DFT results

AlCo6Fe5, thin (001)-oriented layer, approximately 12 Å thick, {110} in cubic notation by r2SCAN meta-GGA -> magnetization M 2.00 μB/atom
tetragonal FeNbNi2 (space group #139) by PBEsol+SOC -> magnetization M 0.43 μB/atom
tetragonal Co5Mn3Ni2 (space group #123), (110) facet, 5.2 Å slab by r2SCAN meta-GGA (remark: not the ground state) -> magnetization M 2.25 μB/atom
Nb2VSe4 (space group C2/m), (010) surface, 5.2 Å film by DFT-LDA (remark: not the ground state) -> magnetization M 0.10 μB/atom
tetragonal AuMnZn2 (space group #119), (100) facet, 8.0 Å slab by HSE12s -> magnetization M 1.15 μB/atom
cubic MnNi2Zn (space group #225), (110) facet, 8.0 Å slab by DFT-LDA -> magnetization M 1.08 μB/atom
tetragonal K3NiO2 (space group #136), (100) facet, 12.0 Å slab by HSE06 hybrid DFT -> magnetization M 0.17 μB/atom
orthorhombic Fe2Ni5Pt (space group #55) by EV93 -> magnetization M 1.22 μB/atom
tetragonal Co5IrNi (space group #107), (100) facet, 6.3 Å slab by HSE06 hybrid DFT -> magnetization M 1.64 μB/atom
Mn3Fe3Co (space group R3m) by vdW-DF (remark: not the ground state; doubtful) -> magnetization M 0.38 μB/atom
cubic GeMn3 (space group #221), (311) facet, 6.5 Å slab by r2SCAN meta-GGA -> magnetization M 2.82 μB/atom
CrMoAg6S8 (space group Amm2) by DFT (PBEsol) -> magnetization M 0.12 μB/atom
monoclinic CuF6Zr (space group #12) by PBEsol+SOC -> magnetization M 0.12 μB/atom
tetragonal Gd2O2Te (space group #139) by r2SCAN meta-GGA -> magnetization M 2.80 μB/atom
NaNpCO5 (space group Pmn21), (100) surface, 4.9 Å film by HSE06 hybrid DFT -> magnetization M 0.25 μB/atom
tetragonal I5K2Mn (space group #107), (100) facet, 4.2 Å slab by DFT (PBEsol) -> magnetization M 0.50 μB/atom
URu2Si2 (space group I4/mmm) by HSE06 hybrid DFT (remark: not the ground state) -> magnetization M 0.49 μB/atom
tetragonal ClKMoO5P (space group #129) by r2SCAN meta-GGA -> magnetization M 0.11 μB/atom
V3PO7 (space group R3m) by DFT (PBEsol) -> magnetization M 0.55 μB/atom
rock-salt SbU, (001) facet, 15.2 Å slab by PBEsol+SOC -> magnetization M 1.11 μB/atom
tetragonal Cs2F4Fe (space group #139) by PBE0 -> magnetization M 0.57 μB/atom
tetragonal Fe4Pt5V (space group #123), (110) facet, 7.6 Å slab by optB88-vdW (remark: doubtful) -> magnetization M 1.40 μB/atom
Ti5VRh6 (space group Immm), (010) surface, 10.3 Å film by DFT (PBEsol) -> magnetization M 0.10 μB/atom
cubic AsCrTe (space group #198), (001) facet, 6.3 Å slab by HISS -> magnetization M 1.00 μB/atom